When ScAl4P5 [I-4, No. 82] is calculated with r2SCAN (remark: without LO-TO splitting), the highest optical phonon frequency at Γ is 422 cm⁻¹.

We ran r2SCAN on ordered MgSe0.25Te0.75 [P-4m2, No. 115] and found that its frequency of the lowest Γ-point optical mode (negative values denote imaginary frequencies) is 47.68 cm⁻¹, its directionally averaged lattice thermal conductivity κL at 300 K is 11.68 W/(m·K), its in-plane (⊥ c) lattice thermal conductivity at 300 K is 12.60 W/(m·K), its phonon thermal conductivity along the c-axis at 300 K is 9.853 W/(m·K) and its mean phonon thermal conductivity κph at 300 K, excluding phonon-isotope scattering is 12.35 W/(m·K).

When ordered Ga0.25In0.5Al0.25N [Cmmm, No. 65] is calculated with r2SCAN (remark: without LO-TO splitting), the highest optical phonon frequency at Γ is 649 cm⁻¹.

When Hf3Ti2In [Cmmm, No. 65] is calculated with HSE06, the electronic density of states near the Fermi level (within about 0.2 eV) is 0.765 states/eV per atom.

When KRbS [P42/mmc, No. 131] is calculated with PBEsol (remark: without LO-TO splitting), the highest optical phonon frequency at Γ is 183 cm⁻¹.

We ran MACE-MPA-0 (machine-learned potential) on Nb2Pd [I4/mcm, No. 140] (ε_biax = -1.6% in the (001) plane) and found that its strain-induced change in total energy is 9.059 meV atom⁻¹ and its ⟨σ∥⟩ (tension positive) is -5.172 GPa.

We ran SevenNet-0+D3(BJ) (machine-learned potential) on Mg2GeSe4 [Fd-3m, No. 227] and found that its polycrystalline P-wave velocity is 4.485 km s⁻¹, its transverse sound velocity vt of the polycrystalline aggregate is 2.057 km s⁻¹ and its θD from the mean sound velocity is 242.5 K.

We ran PET-MAD-S 1.6 (machine-learned potential) on Sc2N [P63mc] (remark: without LO-TO splitting) and found that its highest optical phonon frequency at Γ is 443 cm⁻¹.

We ran MS2 on CaMg2NAs [P4/mmm, No. 123] (remark: doubtful: the gap is so narrow that the bands may be inverted) and found that its average electron effective mass is 0.04 m0.

When LiFeCl4 [Cmmm] is calculated with PBE0, the maximum phonon frequency at Γ (simulation cell) is 370.6 cm⁻¹.

We ran PBEsol on RaMg2TeS2 [Immm, No. 71] and found that its frequency of the lowest Γ-point optical mode (negative values denote imaginary frequencies) is 23.45 cm⁻¹.

When manganese (Mn) [R-3m, No. 166] (external pressure of 10 GPa) is calculated with MEAM (force field) (remark: without LO-TO splitting), the highest optical phonon frequency at Γ is 243 cm⁻¹.

We ran r2SCAN on CdAl4As4S [R3m, No. 160] (remark: without LO-TO splitting) and found that its highest optical phonon frequency at Γ is 458 cm⁻¹.

We ran PET-OMat-S (machine-learned potential) on ordered SnS0.4Se0.4Te0.2 [R3m, No. 160] ((10-10) in-plane biaxial strain of +2.4%, no out-of-plane cell relaxation) (remark: without LO-TO splitting) and found that its highest optical phonon frequency at Γ is 207 cm⁻¹.

When InGa4As2Sb3 [Imm2] (+2% biaxial strain in the (001) plane, other dimensions held) is calculated with PBEsol, the frequency of the lowest Γ-point optical mode (negative values denote imaginary frequencies) is 42.54 cm⁻¹.

We ran PET-MAD-S 1.6 (machine-learned potential) on BaMgAg2Al [I-4m2, No. 119] and found that its atomic volume is 25.0 Å³/atom.